Within LDA, ordered MoS₀.₅SeTe₀.₅ (R3m, rhombohedral) is found to have a calculated largest spacing between adjacent energy levels near the Fermi level of 0.480 eV and a calculated energy separation between the highest filled and lowest empty states of 0.480 eV. AgNb (Pm3̄m, cubic) was studied in rSCAN, where its mean atomic volume equals 17.8 Å³/atom. a GaMo₂B(112̄0) slab (P6₃/mmc, hexagonal) (thickness t = 7.7 Å) was studied in r2SCAN, where its surface energy per unit area equals 2.89 J/m^2. S substituting for Se (site 2 of 2) in NbSe2 (P63/mmc) (1 in 32) was studied in MS0 (remark: doubtful: it includes the strain energy of another functional's geometry), where its substitution energy equals -0.52 eV. Within MACE-MPA-0 (machine-learned potential), Ni₂YLa₂B₂N₃ (I4/mmm, tetragonal) is found to have a ΔH_f of -1.11 eV atom⁻¹. Within SevenNet-0 (machine-learned potential), ε1-Cu3Ge (Pmmn) is found to have a mean atomic volume of 12.8 Å³/atom. Within r2SCAN, neutral antisite aluminum on the scandium sublattice (Al_{Sc}) (site 3 of 3) in AlIn₃Sc₃N₇ (R3m, rhombohedral) (42-atom supercell, elemental reference states) is found to have a formation enthalpy of 2.12 eV. a Sc₂S₂Se(100) slab (Immm, orthorhombic) (thickness t = 14.9 Å) was studied in HSE12s, where its EA equals 3.58 eV. Al₅Cu (P6̄m2, hexagonal) was studied in LAK, where its mean density of states in a window of roughly ±0.4 eV centred on E_F equals 0.376 states/eV per atom. A neutral Cd vacancy (site 1 of 3) in Rb2Cd5As4 (Cmcm) (44-atom cell, from the pure elements) was studied in OFR2 (remark: doubtful: it includes the strain energy of another functional's geometry), where its formation enthalpy equals 1.63 eV. A neutral aluminum monovacancy (V_{Al}) (site 2 of 4) in Al₄GaInP₆ (P3m1, trigonal) (supercell size: 36 atoms) was studied in r2SCAN, where its mean outward relaxation of the nearest neighbours around the defect equals 0.028 Å and its max. displacement of host atoms equals 0.037 Å. Within HSE06, a chromium-on-aluminum substitution (Cr_{Al}) (4-fold site) in mullite-type Al₄Bi₂O₉ (substituted fraction x = 1/8) is found to have a lattice parameter a of 7.708 Å, a b-axis length of 8.212 Å, a c lattice constant of 5.721 Å, an average distance from the impurity site to the 4 nearest atoms of 1.869 Å and a volume change per atom of 1.126 %.